Crystal; Space group; Case; Method; Remark; Result
Mo2Pt3; P-3m1; -; DFT (PBE); -; DOS near EF (about ±0.2 eV) 1.267 states/eV per atom
Co2SbAsS2; P21; -; DFT (PBE); -; "shortest As–neighbor distance in the first coordination shell 2.387 Å; distance from arsenic to the furthest atom in its first coordination sphere 2.412 Å"
rubidium trisulfide (Rb2S3); Cmc21; -; GLLB-SC; -; directional harmonic mean hole mass ⟨1/mh*⟩⁻¹ 3.557 m_e
calcite-type vanadium borate; R-3c; no spin; DFT (PBE); doubtful; energy difference E − EFM (reference initialized as FM) 930.4 meV per V atom
ScYO3; R3c; -1.5% uniaxial strain along [0001]; mBJ; -; calculated minimum vertical band gap 5.823 eV
FeCrVO6; P42nm; -; PBE+U; -; "a 4.554 Å; c lattice constant 8.874 Å"
Sr4Hf3O10; I4/mmm; on the lattice of Sr4Ti3O10; HSE03; -; calculated electronic band gap 5.28 eV
Nb4CN3; Cmmm; +1.5% shear strain between [001] and [100]; DFT (r2SCAN); -; "nearest-neighbor distance averaged over all atoms 2.173 Å; shortest N–neighbor distance in the first coordination shell 2.204 Å; distance from nitrogen to the furthest atom in its first coordination sphere 2.313 Å"
Ti3SiO8; C2/m; +1% biaxial strain in the (001) plane; DFT (PBEsol); -; atomic volume 9.8 Å3/atom
β-CrPO4; Cmcm; -; DFT (PBEsol); not the ground state; calculated electronic band gap 0.71 eV
TiNbCo4; F-43m; +0.75% biaxial strain in the (001) plane; SevenNet-l3i5 (machine-learned potential); -; "E_strained − E_unstrained 0.975 meV atom⁻¹; average in-plane stress (σxx + σyy)/2 (tensile > 0) 1.662 GPa"
InGaAs2; Cm; Cm order with 39% unlike pairs; PET-OMat-S+D3(BJ) (machine-learned potential); -; heat of formation -0.21 eV atom⁻¹